First-principles data

At the PBEsol level, As substituting for Ge (site 2 of 2) in CGe2Si5 (R3m) (1 in 8) (remark: doubtful: it includes the strain energy of another functional's geometry) shows a ΔE_sub of 0.04 eV. According to PBE, a (110) film of BeFeNiSi (about 8 Å thick) (remark: doubtful) has a work function Φ of 5.05 eV. At the PBE level, manganese on a lattice site in fcc Cu (1 in 27) shows a ΔE_sub of 0.39 eV. At the PBEsol level, a neutral Li interstitial in zinc-blende GeC (F-43m) (32-atom cell) shows a computed max. energy gap near EF of 1.444 eV and a computed HOMO-LUMO gap of 0.000 eV. At the PBEsol level, a neutral N vacancy (site 3 of 3) in Ga2AlN3 (Cmc21) (24-atom cell) shows an average nearest-neighbor outward relaxation at the defect site of -0.054 Å and a max. displacement of host atoms of 0.098 Å. At the HSE06@PBE level, the Cd3SeTe2(100) surface (I-4m2) (9.0 Å film) shows a computed bandgap of 2.01 eV. At the PBE+D3(BJ) level, an arsenic dopant on a selenium site (site 5 of 7) in ordered W0.5Mo0.5S0.25Se1.75 (Pm) (1 in 14) shows a ΔE_sub of 1.45 eV. According to LDA, a zinc dopant on a platinum site (next to 2 Al, 4 Cu and 6 Pt) in Pt5Cu3Al2 (C2/m) (20% Zn) has an electronic density of states near the Fermi level (within about 0.4 eV) of 0.474 states/eV per atom. According to SevenNet-l3i5 (machine-learned potential), Ti2NO (R-3m) has a formation energy per atom of -2.15 eV per atom. According to PBE, the (001) surface of IrO2 (P42/mnm) (7.9 Å film) has a specific surface energy of 2.54 J m⁻². At the PBEsol level, the CoFe(010) surface (Cmmm) (11.9 Å film) shows an electronic density of states near the Fermi level (within about 0.2 eV) of 0.920 states/eV per atom, a degree of spin polarisation around EF of -64.60 % and a maximum local spin moment of 2.820 μB. According to LDA, the CaHfSi2(010) surface (Amm2) (10.0 Å film) has a specific surface energy of 1.76 J m⁻². At the r²SCAN level, In5AlAs5P (Pmm2) shows a mean interatomic distance between arsenic and its 4 nearest neighbouring atoms of 2.615 Å. According to PBEsol, ordered LiTa0.5Nb0.5O3 (C2/m) has a formation energy per atom of -2.68 eV per atom. According to PBEsol, Ru4Cu3Ag (R-3m) has a formation energy per atom of 0.39 eV per atom. At the PBEsol level, the HfSiO4(010) surface (Cmmm) (6.5 Å film) shows an electron affinity of 5.31 eV. At the PBE level, the beta-NiH(001) surface (7.4 Å film) (remark: doubtful) shows an electronic density of states near the Fermi level (within about 0.2 eV) of 0.540 states/eV per atom. At the PBE level, the zinc blende HgTe(110) surface (7.0 Å film) shows an electron affinity of 4.23 eV. In the lab, HgTe (F-43m) shows an electron affinity of 5.5 eV. At the PBE+SOC level, ordered Ta0.5Nb0.5Se4 (P422) shows an electronic density of states near the Fermi level (within about 0.4 eV) of 0.261 states/eV per atom. At the PET-OMAD-S (machine-learned potential) level, the AuCuSn2(10-10) surface (P-3m1) (3.7 Å film) shows a specific surface energy of 0.66 J m⁻². According to PBE+D3, ordered In0.25Ga0.5Al0.25P0.5As0.5 (Pm) (remark: doubtful: it includes the strain energy of another functional's geometry) has a ΔE_mix vs. Pm Ga3AlP2As2 and Pm In3AlP2As2 of 18.76 meV atom⁻¹. At the LDA level, rock salt ZrN (Fm-3m) (remark: doubtful: it includes the strain energy of another functional's geometry) shows a formation energy per atom of -2.18 eV per atom. In experiments on ZrN (Fm-3m), the formation enthalpy is -368.4 kJ/mol (298 K). At the r²SCAN level, the TiWSi4(010) surface (Amm2) (10.0 Å film) shows a work function Φ of 4.65 eV. According to PBEsol, ordered Ge0.25Si0.75 (P-4m2) has a lattice parameter a of 3.879 Å and a c of 5.484 Å. According to PBEsol, the IrPtSi2(010) surface (Pmc2_1) (6.0 Å film) has a work function Φ of 3.85 eV. According to PET-OMat-S+D3(BJ) (machine-learned potential), an isolated sheet of ordered BiSbSe1.5S0.5Te (Pm) (1 layer) has a cleavage energy Ecl of 0.36 J m⁻². According to r2SCAN+D3(BJ), the AlNbO4(010) surface (Pbcn) (11.3 Å film) has a specific surface energy of 1.43 J m⁻². According to PBE0@PBE, the (010) surface of BeZn2S2Se (Imm2) (5.6 Å film) has an ionisation energy of 6.76 eV. According to r²SCAN, HfRhSi (P-62m) has an electronic density of states near the Fermi level (within about 0.4 eV) of 0.506 states/eV per atom. At the PET-OMat-S (machine-learned potential) level, neutral indium on the scandium site in Sc2InN3 (I4/mmm) (30-atom cell, from the pure elements) shows a formation energy E_f of 4.54 eV. At the SevenNet-0 (machine-learned potential) level, ordered Sn0.25Si0.5Ge0.25O2 (P-1) shows a shear sound speed (polycrystalline) of 4.874 km/s and a Debye temperature from elastic constants of 761.9 K. At the PBE level, ordered Hg0.5Zn0.5O (P3m1) shows a lattice parameter a of 3.404 Å, a c of 5.954 Å, a theoretical density of 8.284 g cm⁻³, a mean nearest-neighbour (NN) spacing of 2.042 Å and a minimum atomic pair distance r_min of 1.936 Å.